{"formula": "Cu1 Ga1 O6 Sn2", "sg": "R3, #146", "case": "Hg(Ga), 1 out of 4", "xc": "GGA-PBEsol", "density of states within about 0.4 eV of the Fermi level [states/eV per atom]": 0.552}
{"formula": "Bi3 S3 Sb1 Te3", "sg": "Cm, #8", "case": "As(S) (next to 3 Bi), 1 out of 9", "xc": "r2SCAN+D3(BJ)", "remark": "doubtful", "substitution energy [eV]": 1.2}
{"formula": "As3 S1 Sc4", "sg": "Cmmm, #65", "case": "neutral As(i), relative to the pure elements, supercell of 32 atoms", "xc": "r2SCAN+SOC", "remark": "doubtful: it includes the strain energy of another functional's geometry", "formation energy [eV]": 4.0}
{"formula": "Ga2 Hf1 N2 V3", "sg": "P3m1, #156", "xc": "r2SCAN-L", "density of states within about 0.4 eV of the Fermi level [states/eV per atom]": 0.694}
{"formula": "Ga8P6AsSb", "sg": "Amm2", "xc": "GGA-PBEsol", "remark": "doubtful", "mean electronic relative permittivity": 11.90, "long-wavelength refractive index (mean over directions)": 3.449}
{"formula": "Ca1 In1 Pd1", "sg": "P31m, #157", "case": "neutral Va(Pd) (next to 3 Ca and 6 In), 27 atoms per supercell", "xc": "r2SCAN+SOC", "density of states within about 0.4 eV of the Fermi level [states/eV per atom]": 0.465}
{"formula": "Hf1 Nb2 Ta2", "sg": "R-3m, #166", "xc": "r²SCAN", "lattice constant a [Å]": 4.744, "lattice constant c [Å]": 14.41, "density [g/cm³]": 12.88, "mean distance to the nearest neighbour [Å]": 2.799, "shortest distance between two atoms [Å]": 2.678}
{"formula": "Ga3 Rh2 Sr2", "sg": "C2/m, #12", "case": "Cu(Rh), 1 out of 8", "xc": "r²SCAN", "mean distance from the doped site to its 5 nearest neighbours [Å]": 2.569, "change in volume per atom [%]": 0.129}
{"formula": "Cr1 Mo4 Ta3", "sg": "P4/mmm, #123", "case": "Fe(Cr), 1 out of 4", "xc": "r2SCAN+rVV10", "density of states within about 0.4 eV of the Fermi level [states/eV per atom]": 0.580, "spin polarisation near the Fermi level [%]": 4.35, "net spin moment of the cell [μB]": 1.906, "largest spin moment on one atom [μB]": 2.523}
{"formula": "ordered Cs1.5Rb1.5Bi", "sg": "P3m1, #156", "xc": "r²SCAN", "lowest optical phonon at the zone centre (negative if imaginary) [cm⁻¹]": 22.36}
{"formula": "Ni4 Pd4 Rh1 (110)", "sg": "I4/mmm, #139", "case": "thickness t = 11.2 Å", "xc": "HSE", "remark": "doubtful: the cells may be in different spin or electronic states, so their differences needn't come from the stated change", "work function [eV]": 4.6}
{"formula": "Au1 Ba2 P1 (11-20)", "sg": "R-3m, #166", "case": "thickness t = 13.9 Å", "xc": "HSEsol+SOC", "remark": "doubtful: it includes the strain energy of another functional's geometry", "surface energy [J/m²]": 0.6}